DFT results

Calculations on Sn→Rh substitution (Sn in place of Rh) at the Σ3 (111)[1-10] symmetric tilt GB in CsCl-structure RhAl (solute on the most highly compressed Rh site, 0.61 nm² of boundary per solute atom) with r²SCAN (remark: not checked against measurements; the solute relaxes over 1 Å off that site) yield a segregation energy relative to a substitutional site in bulk RhAl (negative = favorable segregation) of -2.46 eV.